We ran r2SCAN + spin-orbit coupling on C₂₀H₂₆N₄O₆S₂ in No. 2 and found that its spin-orbit-induced spin splitting in the valence band is 0.00 meV, its k-linear spin-splitting coefficient of the valence band is 0.00 eV Å, its conduction-band spin splitting is 0.00 meV and its CB spin-splitting coefficient α is 0.00 eV Å.

We ran r2SCAN + spin-orbit coupling on HfTeS₄ in No. 12 and found that its spin-orbit-induced spin splitting in the valence band is 0.00 meV, its k-linear spin-splitting coefficient of the valence band is 0.00 eV Å, its conduction-band spin splitting is 0.00 meV and its CB spin-splitting coefficient α is 0.00 eV Å.

We ran r2SCAN + spin-orbit coupling on K₂TlPaF₈ in No. 119 and found that its spin-orbit-induced spin splitting in the valence band is 8 meV and its conduction-band spin splitting is 34 meV.

We ran r2SCAN + spin-orbit coupling on RbKAsH in No. 8 and found that its spin-orbit-induced spin splitting in the valence band is 19 meV, its conduction-band spin splitting is 0.00 meV and its CB spin-splitting coefficient α is 0.07 eV Å.

We ran r2SCAN + spin-orbit coupling on Rb₂Rh(NO₃)₅·H₂O in No. 2 and found that its spin-orbit-induced spin splitting in the valence band is 0.00 meV, its k-linear spin-splitting coefficient of the valence band is 0.00 eV Å, its conduction-band spin splitting is 0.00 meV and its CB spin-splitting coefficient α is 0.00 eV Å.

We ran r2SCAN + spin-orbit coupling on FrH₂I in No. 59 and found that its spin-orbit-induced spin splitting in the valence band is 0.00 meV, its k-linear spin-splitting coefficient of the valence band is 0.00 eV Å, its conduction-band spin splitting is 0.00 meV and its CB spin-splitting coefficient α is 0.00 eV Å.

When CsTl2LaBr6 in R3 is calculated with r2SCAN + spin-orbit coupling, the spin-orbit-induced spin splitting in the valence band is 9 meV, the k-linear spin-splitting coefficient of the valence band is 0.14 eV Å and the conduction-band spin splitting is 74 meV.

When WMo3Se2S6 in P-6m2 is calculated with r2SCAN + spin-orbit coupling, the spin-orbit-induced spin splitting in the valence band is 430 meV and the conduction-band spin splitting is 2 meV.

When ZnGaAlF₆ in No. 149 is calculated with r2SCAN + spin-orbit coupling, the spin-orbit-induced spin splitting in the valence band is 1 meV and the conduction-band spin splitting is 0.00 meV.

When Mg₇Al₂₂O₄₀ in No. 8 is calculated with r2SCAN + spin-orbit coupling, the spin-orbit-induced spin splitting in the valence band is 2 meV and the conduction-band spin splitting is 0.00 meV.

We ran r2SCAN + spin-orbit coupling on Cs₃Sn₂I₂Br₅ in No. 139 and found that its spin-orbit-induced spin splitting in the valence band is 0.00 meV, its k-linear spin-splitting coefficient of the valence band is 0.00 eV Å, its conduction-band spin splitting is 0.00 meV and its CB spin-splitting coefficient α is 0.00 eV Å.

We ran r2SCAN + spin-orbit coupling on AsOCl in No. 14 and found that its spin-orbit-induced spin splitting in the valence band is 0.00 meV, its k-linear spin-splitting coefficient of the valence band is 0.00 eV Å, its conduction-band spin splitting is 0.00 meV and its CB spin-splitting coefficient α is 0.00 eV Å.

When RbCaInCl₆ in No. 163 is calculated with r2SCAN + spin-orbit coupling, the spin-orbit-induced spin splitting in the valence band is 0.00 meV, the k-linear spin-splitting coefficient of the valence band is 0.00 eV Å, the conduction-band spin splitting is 0.00 meV and the CB spin-splitting coefficient α is 0.00 eV Å.

We ran r2SCAN + spin-orbit coupling on 4H-SnS2 in P63mc and found that its spin-orbit-induced spin splitting in the valence band is 1 meV and its conduction-band spin splitting is 0.00 meV.

We ran r2SCAN + spin-orbit coupling on Sn3As4 in P-43m and found that its spin-orbit-induced spin splitting in the valence band is 15 meV and its conduction-band spin splitting is 0.00 meV.

When YOF in Pnma is calculated with r2SCAN + spin-orbit coupling, the spin-orbit-induced spin splitting in the valence band is 0.00 meV, the k-linear spin-splitting coefficient of the valence band is 0.00 eV Å, the conduction-band spin splitting is 0.00 meV and the CB spin-splitting coefficient α is 0.00 eV Å.

When NbSBr₃ in No. 15 is calculated with r2SCAN + spin-orbit coupling, the spin-orbit-induced spin splitting in the valence band is 0.00 meV, the k-linear spin-splitting coefficient of the valence band is 0.00 eV Å, the conduction-band spin splitting is 0.00 meV and the CB spin-splitting coefficient α is 0.00 eV Å.

We ran r2SCAN + spin-orbit coupling on Ni2In-type Rb₂S in No. 194 and found that its spin-orbit-induced spin splitting in the valence band is 0.00 meV, its k-linear spin-splitting coefficient of the valence band is 0.00 eV Å, its conduction-band spin splitting is 0.00 meV and its CB spin-splitting coefficient α is 0.00 eV Å.

We ran r2SCAN + spin-orbit coupling on Mg₂SeS in No. 166 and found that its spin-orbit-induced spin splitting in the valence band is 0.00 meV, its k-linear spin-splitting coefficient of the valence band is 0.00 eV Å, its conduction-band spin splitting is 0.00 meV and its CB spin-splitting coefficient α is 0.00 eV Å.

When Rb₃PbSn₂Cl₉ in No. 164 is calculated with r2SCAN + spin-orbit coupling, the spin-orbit-induced spin splitting in the valence band is 0.00 meV, the k-linear spin-splitting coefficient of the valence band is 0.00 eV Å, the ΔSO (conduction band) is 0.98 eV, the conduction-band spin splitting is 0.00 meV and the CB spin-splitting coefficient α is 0.00 eV Å.

When CsBe₂InF₈ in No. 12 is calculated with r2SCAN + spin-orbit coupling, the spin-orbit-induced spin splitting in the valence band is 0.00 meV, the k-linear spin-splitting coefficient of the valence band is 0.00 eV Å, the conduction-band spin splitting is 0.00 meV and the CB spin-splitting coefficient α is 0.00 eV Å.

We ran r2SCAN + spin-orbit coupling on Ba₂AuInO₄ in No. 123 and found that its spin-orbit-induced spin splitting in the valence band is 0.00 meV, its k-linear spin-splitting coefficient of the valence band is 0.00 eV Å, its conduction-band spin splitting is 0.00 meV and its CB spin-splitting coefficient α is 0.00 eV Å.

We ran r2SCAN + spin-orbit coupling on Fr(NH₃)₂NH₂ in No. 20 and found that its spin-orbit-induced spin splitting in the valence band is 2 meV and its conduction-band spin splitting is 0.00 meV.

We ran r2SCAN + spin-orbit coupling on K6AtCl5 in C2/m and found that its spin-orbit-induced spin splitting in the valence band is 0.00 meV, its k-linear spin-splitting coefficient of the valence band is 0.00 eV Å, its conduction-band spin splitting is 0.00 meV and its CB spin-splitting coefficient α is 0.00 eV Å.